First-principles data

RPBE predicts that the Mo adatom on Si-terminated C11b MoSi2(112) (top atoms shifted to the lowest form found in the cut's own cell) (remark: the same calculation in r2SCAN missed its lab check on pure metals' adatoms; a lower path may exist; may depend on the cell's size; uses lower magnetic states in which it wasn't relaxed; this form of the face wouldn't be stable in equilibrium; may not be converged with the cell's size) has an effective diffusion barrier along [11-1], formation energy plus migration barrier, stoichiometric crystal at 300 °C of 3.40 eV and a Q$_{⊥}$ (E$_{f}$ + E$_{m}$) for diffusion perpendicular to [11-1], stoichiometric crystal at 300 °C of 3.49 eV.